Crystal  Space group  Case  Method  Remark  Result  experiment
zirconium nitride fluoride (ZrNF)  #14  -  r2SCAN  -  formation energy from the elements -2.8 eV per atom  -
sigma-phase Nb2Al(001) surface  -  -  r2SCAN  -  work function φ 4.0 eV  -
Ca5Ta4O15  P-3c1  -  r2SCAN  -  calculated density 6.49 g cm⁻³; signed distance to the hull of all other phases (positive above) 3 meV atom⁻¹; atomization energy per atom 6.87 eV per atom  -
ordered GaTe0.5S0.5  #156  -  rev-vdW-DF2  -  net magnetization 0.0 μB per atom  -
Al2SiTe  I-42d  -  the study of doping limits (r²SCAN+rVV10, against HSE06's band edges)  -  depth of the n-type pinning level below the bottom of the conduction band 0.04 eV; Fermi-level limit for hole doping, measured upward from the top of the valence band 0.50 eV; higher of the two doping limits, each measured into the gap from its band edge 0.50 eV  -
LaRh3Sb2  C2/m  -  r2SCAN  -  elastic shear modulus 55 GPa; modulus of elasticity in tension 146 GPa  -
Ba3In4Bi4  #12  -  r²SCAN+rVV10  -  calculated density 6.72 g cm⁻³; signed distance to the hull of all other phases (positive above) 48 meV atom⁻¹; atomization energy per atom 3.14 eV per atom; density of states at the Fermi level 0.03 per eV per atom  -
wurtz-kesterite copper zinc silicon sulfide  -  -  HSE06  -  computed Eg (direct) 3.06 eV  Cu2ZnSiS4 (wurtz-stannite, Pmn21): smallest direct gap = 3.39 eV (single crystal, E perpendicular to c, extrapolated to 0 K, piezoreflectance)
Ba3AlO5  #140  -  r²SCAN+rVV10  -  calculated density 5.75 g cm⁻³; signed distance to the hull of all other phases (positive above) 48 meV atom⁻¹; atomization energy per atom 5.65 eV per atom; density of states at the Fermi level 0.49 per eV per atom  -
Th2N2Te(001) surface  #139  -  r²SCAN+rVV10  may be polar  surface energy per unit area 1.8 J m⁻²  -
Zr3PbC(021) surface  #63  -  r2SCAN  -  surface energy per unit area 1.7 J m⁻²  -
sodium rhodanide (NaSCN)  #62  (211) slab  r2SCAN  -  surface energy per unit area 0.2 J m⁻²  -